Q: What does spin-polarised G0W0 from r²SCAN (with r²SCAN+U's spin-orbit coupling added) give for Sn3Ni2O8 (R-3m) (start: r²SCAN)?
A: The r2SCAN+G0W0 band gap with SOC is 3.83 eV, the CBM spin splitting (G0W0+SOC, r²SCAN starting point) is 0.00 eV and the onset of unoccupied d states measured from the conduction band bottom (G0W0+SOC, r2SCAN starting point) is 0.69 eV.